Calculated properties

the reaction H2O* → OH* + H* on Ru(10-15) precovered with 13.3 O per nm², 1.35 nm² cell | r²SCAN+rVV10//rev-vdW-DF2 (remark: the same calculation in rev-vdW-DF2 missed its lab check on clean surfaces' barriers; the barrier may be too high, as the path starts above the reactants' lowest state; the layer rearranges into a higher form than its reference, and a lower one may exist; the search may have missed a lower arrangement of the layer) | transition-state energy relative to the gas-phase reactant 1.40 eV | transition-state destabilization relative to the clean surface, both energies referenced to the gas (positive = less stable) 1.86 eV
reaction Mo(CH2CHCH2)Cp(CO)2* → MoCp(CO)2* + CH2CHCH2* on Mo(110) precovered with 1.7 CH2CHCH2 per nm², supercell area of 1.75 nm² | optB88-vdW//rev-vdW-DF2 (remark: the same calculation in rev-vdW-DF2 missed its lab check on clean surfaces' barriers) | transition-state energy relative to the gas-phase reactant -4.39 eV
bond-breaking step RhCl(CO)2* → Rh(CO)2* + chlorine adatom on rhodium (111) with a preadsorbed NH density of 6.0 nm⁻², supercell area of 1.01 nm² | RPBE//rev-vdW-DF2 (remark: the barrier may be too high, as the path starts above the reactants' lowest state; the saddle has no imaginary mode on a rigid slab) | transition-state energy relative to the gas-phase reactant -0.95 eV | transition-state destabilization relative to the clean surface, both energies referenced to the gas (positive = less stable) 0.78 eV